DFT results

r2SCAN+SOC predicts that a (101̄0)-oriented Y₄Ag₂ZnAl surface (space group R3̄m) (5.8 Å slab) has a mean density of states in a window of roughly ±0.2 eV centred on E_F of 0.753 states/eV per atom.